Computed values

r²SCAN run on Zr0.78Nb0.22 metallic glass (remark: a learned potential made the glass) finished: harmonic phonon specific heat at 100 K = 0.203 J/(g K), harmonic phonon specific heat at 150 K = 0.237 J/(g K), harmonic phonon specific heat at 200 K = 0.251 J/(g K), harmonic phonon specific heat at 250 K = 0.259 J/(g K), harmonic phonon specific heat at 300 K = 0.263 J/(g K), harmonic phonon specific heat at 400 K = 0.267 J/(g K)
r2SCAN+rVV10 run on a-Ge0.15Te0.29Se0.16S0.4 (remark: a learned potential made the glass) finished: harmonic phonon specific heat at 100 K = 0.218 J/(g K), harmonic phonon specific heat at 150 K = 0.263 J/(g K), harmonic phonon specific heat at 200 K = 0.289 J/(g K), harmonic phonon specific heat at 250 K = 0.305 J/(g K), harmonic phonon specific heat at 300 K = 0.314 J/(g K), harmonic phonon specific heat at 400 K = 0.325 J/(g K)
r2SCAN+rVV10 run on a-Ti0.56Al0.44O1.78 (remark: a learned potential made the glass) finished: harmonic phonon specific heat at 500 K = 0.885 J/(g K), harmonic phonon specific heat at 600 K = 0.925 J/(g K)
r²SCAN run on Fe0.39Co0.31B0.3 metallic glass (remark: a learned potential made the glass) finished: harmonic phonon specific heat at 500 K = 0.537 J/(g K), harmonic phonon specific heat at 600 K = 0.550 J/(g K)
r2SCAN+rVV10 run on a-Bi0.58Nb0.35Ti0.07O1.885 (remark: a learned potential made the glass) finished: harmonic phonon specific heat at 500 K = 0.349 J/(g K), harmonic phonon specific heat at 600 K = 0.359 J/(g K)
r²SCAN run on Mo0.72Ti0.16Nb0.12 metallic glass (remark: a learned potential made the glass; some cells are partly ordered) finished: harmonic phonon specific heat at 100 K = 0.181 J/(g K), harmonic phonon specific heat at 150 K = 0.228 J/(g K), harmonic phonon specific heat at 200 K = 0.250 J/(g K), harmonic phonon specific heat at 250 K = 0.261 J/(g K), harmonic phonon specific heat at 300 K = 0.268 J/(g K), harmonic phonon specific heat at 400 K = 0.275 J/(g K)
r²SCAN run on amorphous Fe57B20Hf13Zr10 (remark: a learned potential made the glass) finished: harmonic phonon specific heat at 100 K = 0.188 J/(g K), harmonic phonon specific heat at 150 K = 0.252 J/(g K), harmonic phonon specific heat at 200 K = 0.289 J/(g K), harmonic phonon specific heat at 250 K = 0.313 J/(g K), harmonic phonon specific heat at 300 K = 0.328 J/(g K), harmonic phonon specific heat at 400 K = 0.346 J/(g K)
r2SCAN+rVV10 run on a-As–Sb–Se (20 at.% As, 20 at.% Sb and 60 at.% Se) (remark: a learned potential made the glass) finished: harmonic phonon specific heat at 500 K = 0.283 J/(g K), harmonic phonon specific heat at 600 K = 0.285 J/(g K)